First-principles data

Formula & Space group & Theory & Result \\
\hline
V3Fe5 & Im-3m & r2SCAN & formation energy from the elements -0.06 eV/atom \\
CaY$_{3}$Au$_{4}$ & No. 166 & r2SCAN & ratio of absorption cross-section to particle volume for a small sphere suspended in water at wavelengths of 400 to 700 nm 33 μm²/μm³; ratio of absorption cross-section to particle volume for a small sphere suspended in water at wavelengths of 700 to 1350 nm 5.6 μm²/μm³ \\